[r2SCAN+rVV10] a shorted capacitor of tetragonal (P4mm) PbTiO3 (001) on SrO-ended SrRuO3(001) and under Al(001), 17 cation planes thick, ending in TiO2, cubic perovskite SrRuO3 and fcc Al strained to fit the film, abrupt single-domain model, polarized away from the top interface, at the interface that the polarization points toward (remark: not checked against measurements; an electrode reconstructed): number of contacts per unit area between film Ti and electrode O atoms = 6.6 per nm², shortest contact distance between film Ti and electrode O atoms = 1.80 Å, mean interfacial bond length between film Ti and electrode O = 1.80 Å, number of contacts per unit area between film O and electrode Sr atoms = 26.6 per nm², shortest contact distance between film O and electrode Sr atoms = 3.01 Å, mean interfacial bond length between film O and electrode Sr = 3.01 Å